C-type yttria, Hf-on-Y substitution (Hf_{Y}), ground-state configuration in each charge state by HSE06 (remark: not checked against measurements) -> Ω_rel at q = 0 -4.9 Å^3
non-crystalline InGaZnO4, O atom (bonded to 1 In, 2 Ga and 1 Zn; 3.47 Å from the defect) at interstitial H (charge -1; as a hydroxyl; nearest metals Ga at 2.5 Å, Ga at 2.5 Å, Zn at 2.6 Å, Zn at 3.0 Å and In at 3.3 Å) by LAK on r2SCAN geometries (remark: such values missed their lab check; a learned potential made the glass; it may ionize in a larger cell; metals trap two of the electrons, and in HSE06 such forms are almost never as stable as charge +1; includes a lasting rearrangement of the glass) -> ¹⁷O C_Q 2.73 MHz
amorphous oxide of In and Zn in the atomic ratio 1:1, In atom (neighbours O at 2.10, 2.12, 2.13 and 2.14 Å; nearest metal Zn at 3.22 Å; 2.0 Å from the defect) with the most spin in its sphere at an O vacancy (charge +1; the missing O was bonded to 2 In and 2 Zn; nearest metals Zn at 1.9 Å, In at 2.0 Å, In at 2.1 Å, Zn at 2.3 Å and Zn at 3.1 Å) by LAK on r2SCAN geometries (remark: a learned potential made the glass; it may ionize in a larger cell; this form is never the stable one in HSE06) -> spin-up minus spin-down s-electron count in the atomic PAW sphere 0.039 electrons, p-electron spin moment of the atom within its PAW sphere 0.036 electrons, nd↑ − nd↓ in the atom's PAW sphere 0.010 electrons
monoclinic (P21/c) ZrO2 with Sb on 18.8% of the cation sites and compensating vacancies on 4.69% of the O sites, stress-free, one quasi-random Zr26Sb6O61 cell by r²SCAN -> average clamped static dielectric constant 23.6, minimum principal static dielectric constant (clamped, constant strain) 20.0, intermediate principal clamped static permittivity ε^S 24.0, maximum principal value of the clamped static dielectric tensor (constant strain) 26.7
dissociation of AlOCl⁻ into AlCl⁻ and O in the gas phase by ωB97M-V//ωB97X-D3(BJ) (remark: not checked against measurements) -> 0 K dissociation energy 5.78 eV
SiICH2CHCH2* -> SiCH2CHCH2* + I* on IrSi(011) with Si termination, in the b < a < c setting by harmonic transition-state theory on r2SCAN+rVV10//rev-vdW-DF2 (remark: the same calculation in rev-vdW-DF2 missed its lab check on barriers) -> log10 kf(200 °C) in s⁻¹ 6.9, log10 kf(300 °C) in s⁻¹ 7.9, log10 kf(400 °C) in s⁻¹ 8.6, lg(k_rev/s⁻¹) at 300 °C, site-normalised, unit coverages 10.2
amorphous In-Ga-Zn-O (In:Ga:Zn = 1:1:2), Zn atom (bonded to 5 O; to 4 O without the defect; 2.44 Å from the defect) at interstitial H (charge -1; as a hydroxyl; nearest metals Zn at 2.4 Å, Zn at 2.5 Å, Zn at 2.6 Å, In at 2.8 Å and Zn at 3.1 Å) by r²SCAN (remark: not checked against measurements; a learned potential made the glass; it may ionize in a larger cell; metals trap two of the electrons, and in HSE06 such forms are almost never as stable as charge +1; without the cell's charged background, about 0.2 eV higher per unit of positive charge; with the core hole its sign may differ) -> initial-state ΔBE(Zn 1s) vs. the Zn mean in the defect-free film -0.16 eV, initial-state Zn 1s core-level binding energy shift relative to the same atom in the defect-free structure -0.06 eV
amorphous In-Ga-Zn-O (In:Ga:Zn = 10:1:1), O atom (bonded to 3 In and 1 Ga at 1.89 to 2.33 Å), melt-quench model no. 1, without defects by r²SCAN (remark: such values missed their lab check; a learned potential made the glass) -> ¹⁷O C_Q -2.31 MHz, asymmetry parameter of the nuclear quadrupole interaction 0.41
Σ51 (117)[1-10] symmetric tilt grain boundary in CsCl-type RhAl by r²SCAN (remark: not checked against measurements) -> grain boundary formation energy 1.336 J/m², Vxs/A 0.36 Å
gas-phase dissociation HNMe2 → NHMe + CH3, parent molecule: dimethylamine by PBE0-D3(BJ)//ωB97X-D3(BJ) (remark: not checked against measurements) -> BDE at 0 K 3.33 eV
Si at the (11-24)[1-100] symmetric tilt grain boundary in hcp Ru, interstitial, 3.1 solute atoms per nm² by PBEsol + Landauer transport (remark: the same calculation in r2SCAN missed its lab check on pure metals' clean boundaries; may not be converged) -> solute-induced increase in specific grain boundary resistance -0.092 fΩ m², specific resistance 0.649 fΩ m², mean electron reflectivity 53.2 %, specific Landauer conductance (per unit area) 0.8194 ×10¹⁵ S/m²
gas-phase reaction Si(CH3)3(NHSi(CH3)3) + Si(OH)(OSiH3)3 → Si(OH)(CH3)3 + Si(CH3)3(NHSi(OSiH3)3), second reactant: a molecular model of a lone silanol; surface modeled: silica by ωB97X-D3(BJ) -> Si–N bond distance (reacting bond, first reactant) 1.73 Å, Mayer bond order of the reacting Si-N bond in the first reactant 1.08, Hirshfeld charge q(Si) at the first reactant's reaction site 0.42 e, bond distance d(Si–O) (reactant 2, reacting bond) 1.63 Å, Mayer bond order of the reacting Si-O bond in the second reactant 1.34, net atomic charge of the reacting Si in reactant 2 by Hirshfeld partitioning 0.61 e
regular aluminum-oxygen bond near the interface of amorphous Al2O3 on amorphous InGaZnO4, 0.1 Å into the amorphous InGaZnO4 from interface 1, total charge 0, reaction: Al-O + H2 → Al-H + H-O by HSE06 (remark: one path at one site in one model; the bonds that change differ from those named; not checked against measurements) -> formation energy of the initial state from the neutral site and gas-phase H2 0.60 eV, ΔEFS vs. neutral site + H2(g) 2.19 eV
peroxide defect formed by hole self-trapping (charge state +2) in amorphous In-Ga-Zn-O (In:Ga:Zn = 3:1:1), average for sites at the top of the valence band, Fermi energy at the bottom of the conduction band, relative to the film without the defect by r²SCAN (remark: a learned potential made the glass; not checked against measurements, and a related check on crystals missed) -> formation energy in charge state +2 2.40 eV
cubic nickel monoaluminide (Pm-3m, #221), free-standing (110) slab, 3.04 nm thick,, slab of 15 atomic layers, ordered H adlayer (8.6 atoms/nm²) on the top surface, 300 K, transport along [1-10] by PBEsol on rescaled r2SCAN geometries (remark: not checked against measurements) -> ballistic conductance per unit width at E − EF = -0.2 eV 27.1 G₀/nm, ballistic conductance per unit width at E − EF = -0.1 eV 26.9 G₀/nm, ballistic conductance per unit width at E − EF = +0.1 eV 28.7 G₀/nm, ballistic conductance per unit width at E − EF = +0.2 eV 27.8 G₀/nm
amorphous In-Ga oxide (In:Ga = 1:1), In atom (neighbours O at 2.09, 2.10, 2.13 and 2.29 Å; nearest metal Ga at 3.10 Å; 1.94 Å from the defect) with the most spin in its sphere at an O vacancy (charge +1; the missing O was bonded to 1 In and 2 Ga; nearest metals Ga at 1.7 Å, In at 1.9 Å, Ga at 2.5 Å, Ga at 3.3 Å and In at 3.4 Å) by LAK on r2SCAN geometries (remark: not checked against measurements; a learned potential made the glass; the isotropic part lacks core polarization; this form is never the stable one in HSE06) -> ¹¹⁵In isotropic hyperfine coupling constant 2010 MHz, principal value of A(¹¹⁵In) with the smallest magnitude 1918 MHz, ¹¹⁵In HFCC (intermediate-magnitude principal component) 1919 MHz, ¹¹⁵In hyperfine interaction along the principal axis of strongest coupling 2192 MHz
La-doped layered hexagonal Al0.75Sc0.25N (16.7% of cation sites, layers held flat), wz (0001) in-plane lattice, ε∥ = +2%, 1 SQS, Al28Sc12La8N48 by r²SCAN (remark: not checked against measurements) -> a-axis lattice constant 3.437 Å, cell parameter c 4.791 Å
glassy HfAl2O5, reaction Hf-O + H2O → Hf-OH + H-O of one molecule with one Hf-O bond, at one 2.08 Å bond picked as typical, with the attacked Hf bonded to 7 O, and the leaving O to 1 Al and 3 Hf at angles of 100°, 100° and 115° to the bond, in the product by r2SCAN+rVV10 (remark: a learned potential made the glass; other bonds change too; the molecule falls apart with no barrier; the attacked bond doesn't fully break) -> leaving-group distance d(Hf–O_lg) at the attacked Hf 2.09 Å, distance between the attacked Hf and the O of the molecule 2.50 Å, O(molecule)–H(transferred) distance 2.54 Å, d(O_leaving–H_transferred) 1.00 Å
amorphous SiO2 with 4.1 OH groups/nm², N atom (in C2H6NSn; bonded to 2 C and Sn) of the adsorbed product of the step O-H* + (O)2Sn(NMe2)2* → (O)3Sn(NMe2)* + HNMe2 (earlier: Sn(NMe2)4 binds at O-H and loses NMe2 as HNMe2, then the grafted group loses NMe2 as HNMe2 to another O-H), θ = 0.69 nm⁻² by HSE06 ΔSCF on r2SCAN+rVV10 geometries (remark: not checked against measurements; one small patch, and a learned potential made the glass; the surface is metastable, as it has a lower form; the product may have lower forms) -> ΔBE(N 1s) relative to N bound to 2 C and Sn in TDMASn vapor 1.00 eV
gaseous Co(SiCl3)(CO), name: carbonyl(trichlorosilyl)cobalt by ωB97X-D3(BJ) -> Co–Si separation 2.357 Å, Co–C separation 1.878 Å, θ(C–Co–Si) 179 °
initially bare C-type (bixbyite) In2O3(111) after HF adsorption to a surface coverage of 6.8 per square nanometer, removal of one surface atom as InF3(g), surface unit cell of 1.78 nm² by RPBE//r2SCAN+rVV10 (remark: not checked against measurements; a rebuilt layer, which a real surface needn't reach; an upper bound) -> minimum removal energy over the sites sampled, any ligands coming from the surface 2.58 eV
gas-phase dissociative electron attachment e⁻ + GeMeCl2 → GeMeCl + Cl⁻ by PBE0-D3(BJ)//ωB97X-D3(BJ) (remark: not checked against measurements) -> thermochemical threshold Eth(0 K) -0.80 eV
initially bare monoclinic HfO2(-111), after adsorbing 0.8 HF per nm², 1.31 nm² cell by RPBE//r2SCAN+rVV10 (remark: a rebuilt layer, which a real surface needn't reach) -> vacuum-level shift ΔE_vac from the unmodified surface, with the slab-interior potential as reference -0.14 eV
an NbOI2-type monolayer of NbOI2, in a form with no polar shift, on the polar form's lattice by r2SCAN+rVV10 (remark: not checked against measurements) -> relative energy (polar phase set to zero) 20.90 meV per 8-atom cell